With transition-state theory on r2SCAN+rVV10, we obtain for one HCl molecule in amorphous SiO2 (at one cell's bottleneck, in a ring of 8 Si and 8 O atoms, centred 2.03 Å from the nearest atom of the undisturbed glass, closest contact H to O 1.91 Å) (remark: not checked against measurements; a learned potential made the glass; uncertain by an order of magnitude or more; a real film may be far more permeable) a log10 P at 200 °C for that cell (dilute-gas permeability P in mol/(m·s·Pa)) of -28.8, a log10 P at 400 °C for that cell (dilute-gas permeability P in mol/(m·s·Pa)) of -24.8 and a log10 P at 900 °C for that cell (dilute-gas permeability P in mol/(m·s·Pa)) of -20.6.